Task: estimate the r2SCAN+U+rVV10 result for Fe2AgTlCl8 (R-3).
Answer: net magnetic moment 0.00 μB/atom

Task: estimate the r2SCAN+U result for MnMgNa2Cl6 (R3).
Answer: net magnetic moment 0.00 μB/atom

Task: estimate the r2SCAN+rVV10 result for BaGdCuSe2S (Cmcm).
Answer: net magnetic moment 0.00 μB/atom

Q: What does r2SCAN give for Ta2V3Fe (R-3m)?
A: The net magnetic moment is 0.00 μB/atom.

Task: estimate the r2SCAN+U result for Rb2LiPuBr6 (P21/c).
Answer: net magnetic moment 0.50 μB/atom

Task: estimate the r2SCAN+U result for Cu2Al6O17B4 (Cm).
Answer: net magnetic moment 0.00 μB/atom

Q: What does r2SCAN give for AlFe5 (P4/mmm)?
A: The net magnetic moment is 2.11 μB/atom.

Q: What does r2SCAN+rVV10 give for C10H12Cl4MnN2 (P-1)?
A: The net magnetic moment is 0.17 μB/atom.

Task: estimate the r2SCAN result for EuCs2P4O12 (I-4).
Answer: net magnetic moment 0.37 μB/atom

Task: estimate the r2SCAN+rVV10 result for Pu2Cs3Br5Cl2 (I4/mmm).
Answer: net magnetic moment 0.00 μB/atom

Q: What does r2SCAN+U give for PuCaRbCl6 (P-31c)?
A: The net magnetic moment is 0.56 μB/atom.

Q: What does r2SCAN give for Ir3Co3Mo2 (Pm)?
A: The net magnetic moment is 0.00 μB/atom.

Task: estimate the r2SCAN+rVV10 result for TcI3Br (P21/m).
Answer: net magnetic moment 0.00 μB/atom

Q: What does r2SCAN give for PtCo5S8 (F-43m)?
A: The net magnetic moment is 0.07 μB/atom.

Task: estimate the r2SCAN+U result for UO5As (C2/c).
Answer: net magnetic moment 0.00 μB/atom

Q: What does r2SCAN+rVV10 give for MnY6Te2 (P-62m)?
A: The net magnetic moment is 0.07 μB/atom.

Q: What does r2SCAN give for CoRhPt2 (P4mm)?
A: The net magnetic moment is 0.97 μB/atom.

Q: What does r2SCAN+rVV10 give for NpRb2Cl6 (Fm-3m)?
A: The net magnetic moment is 0.33 μB/atom.

Task: estimate the r2SCAN result for PtPd2Rh2Fe4 (C2/m).
Answer: net magnetic moment 1.73 μB/atom

Task: estimate the r2SCAN result for Rb4KCu3F12 (I4/mmm).
Answer: net magnetic moment 0.00 μB/atom

Q: What does r2SCAN+U give for Ti2O3 (Cc)?
A: The net magnetic moment is 0.00 μB/atom.

Task: estimate the r2SCAN+rVV10 result for W2TaSe2S4 (P3m1).
Answer: net magnetic moment 0.09 μB/atom

Q: What does r2SCAN give for AlIrVTi (F-43m)?
A: The net magnetic moment is 0.75 μB/atom.

Task: estimate the r2SCAN+rVV10 result for NpCl2F5 (P-1).
Answer: net magnetic moment 0.00 μB/atom